Simulation summary

r2SCAN meta-GGA gives HgGa2S4 in I-42m a modulus of elasticity in shear of 22 GPa and a Young's modulus (Y) of 56 GPa. r2SCAN meta-GGA predicts that VUNaO6 in P2_1/c, no. 14 has a theoretical density of 5.21 g/cm³, a signed distance to the hull of all other phases (positive above) of -10 meV atom⁻¹ and a cohesive energy (E_coh) of 5.99 eV per atom. r²SCAN with independent particles and HSE06's gap predicts that NbAgKCsS4 in C2/c, no. 15 (gap: HSE06, wavelength: 589, thickness: 500) has a variation of the optical absorption onset with polarisation of 0.34 eV, an absorption coefficient at 589 nm of 0.00 per μm, a theoretical maximum solar cell efficiency for a film 500 nm thick of 2.6 %, an independent-particle electronic dielectric constant of 4.67 and a V-number of 11.0. r2SCAN meta-GGA predicts that Hg6Ta3Pd2S6 in P321 has a V/N of 20.4 Å³/atom. r2SCAN meta-GGA gives Ir2VTi3O in Fd-3m, no. 227 (species: O2) a −ΔE_rxn for O2 uptake of 9.97 eV per molecule and a first-step O2 uptake by mass of 0.9 %. DFT (PBEsol) gives Cu4Ac3Si4 in Immm, no. 71 a formation energy of -0.52 eV per atom. r2SCAN meta-GGA gives Zr8Hf4C8S5 in P-6m2, no. 187 a net spin moment of 0.00 Bohr magnetons per atom. r2SCAN meta-GGA predicts that In2Hf2C in R-3m, no. 166 has a V/N of 19.4 Å³/atom. r2SCAN meta-GGA predicts that Fe3Mo2WGe3(10-12) surface in P3m1, no. 156 (spin-unpolarized) (remark: may be polar) has a surface energy of 2.77 J/m2. r2SCAN meta-GGA gives NbTa in Cmmm, no. 65 a theoretical density of 12.60 g/cm³, a signed distance to the hull of all other phases (positive above) of 9 meV atom⁻¹, a cohesive energy (E_coh) of 7.19 eV per atom and a DOS at the Fermi level of 1.34 per eV per atom. r2SCAN meta-GGA predicts that GaZnRu2Sc4(100) surface in P4/mmm, no. 123 (remark: on the Sc2RuZn side of (100), C next to Sc, H to Ru and Sc) has a r2SCAN CH4(g) dissociative chemisorption barrier of 0.42 eV, a DFT-r2SCAN reaction barrier for CH4 dissociation from the adsorbed molecular precursor of 0.56 eV and a CH4 dissociation TS energy (r2SCAN) of 0.42 eV. r²SCAN+rVV10 gives Sn2Se3S in Pmmn, no. 59 a formation energy of -0.38 eV per atom. HSE06 hybrid DFT predicts that (C6H8ON5)(NO3) in P-1 has a theoretical electronic band gap of 4.24 eV. r²SCAN+D4 predicts that BiOSe in I4/mmm, no. 139 has a V/N of 20.4 Å³/atom. HSE06 hybrid DFT predicts that Cr4Gd4SiO20 in I4_1/a, no. 88 has a theoretical electronic band gap of 2.83 eV. r2SCAN meta-GGA predicts that Pd4Ni5 in I4/mmm, no. 139 has a net spin moment of 0.61 Bohr magnetons per atom. an optimally tuned hybrid (PBE-based) predicts that ReAg3O4Te in P2_13, no. 198 has an optimally tuned α_SR of 27.4 % and a spatial spread of the Wannier orbital on which the hybrid functional is tuned of 3.71 Å². r2SCAN meta-GGA gives a neutral Cu vacancy defect in In2CuPt2Zr3Sb in I-4m2, no. 119 a ΔM_tot per vacancy of 0.00 μ_B. r2SCAN meta-GGA predicts that VNb2O6 in P4_2/mnm, no. 136 has a theoretical electronic band gap of 0.13 eV. r2SCAN meta-GGA gives Ag3Os4Er7 in P4/mmm, no. 123 a modulus of elasticity in shear of 47 GPa and a Young's modulus (Y) of 122 GPa. r2SCAN meta-GGA gives Zn3RhNi2La3(20-21) surface in P-62m, no. 189 (spin-unpolarized) a surface energy of 1.02 J/m2. r²SCAN+U predicts that PdNi15Mg8O24 in Cmm2, no. 35 has a V/N of 9.3 Å³/atom. r2SCAN meta-GGA gives SnNb2B2 in Immm, no. 71 a formation energy of -0.57 eV per atom. HSE06 hybrid DFT gives Ba2V2O7 in P-1 a static dielectric constant of 10.9. Experimentally, it has a static permittivity of 7 (ceramic, microwave frequency). r2SCAN meta-GGA gives Os10Ta3Zr2Sc5(10-11) surface in R3m, no. 160 a surface energy of 2.99 J/m2. r2SCAN meta-GGA gives UPbO4 in Pbcm, no. 57 a net spin moment of 0.00 Bohr magnetons per atom. r2SCAN meta-GGA predicts that the (0001) surface of Ti3PtAu2BN2 in P-3m1 has a surface energy of 0.91 J/m2. r²SCAN+rVV10 gives hexagonal GeO2 a net spin moment of 0.00 Bohr magnetons per atom. r²SCAN+U predicts that V2InFeO8 in C2/m, no. 12 has a theoretical density of 4.35 g/cm³ and a signed distance to the hull of all other phases (positive above) of 2 meV atom⁻¹. r2SCAN meta-GGA gives Cd3Pd4Sc in I4/mmm, no. 139 a compression modulus of 127 GPa. r2SCAN meta-GGA predicts that Li2Y14SnSi15 in Pmm2 has a V/N of 21.7 Å³/atom. r²SCAN+rVV10 predicts that YCsO2 in P6_3/mmc, no. 194 has a net spin moment of 0.00 Bohr magnetons per atom.